Simulation summary

Si(001)-(2×1):H surface (termination intact outside the sites involved), band of the Si-Cl stretch of Cl bonded to Si (2 modes per cell) at the reacting site after the step SiH2Cl2(g) → SiH2Cl* + Cl* (at the two atoms of one dimer (bare Si and bare Sn)), 2.4 nm² cell by rev-vdW-DF2 (remark: the product may have lower forms) → ω_harm (intensity-weighted mean) 511 1/cm
amorphous SiO2 with a surface OH density of 4.1 nm⁻², band of the antisymmetric Si-Cl stretch of Cl bonded to Si (3 modes per cell) at the reacting site after the step O-H* + Si2Cl6 → O-Si(SiCl3)Cl2* + HCl (SiCl3 = trichlorosilyl), 1.5 nm² cell by DFT (PBEsol) (remark: such values missed their lab check in r2SCAN+rVV10; one small patch, and a learned potential made the glass; the product may have lower forms) → ω_harm (intensity-weighted mean) 586 1/cm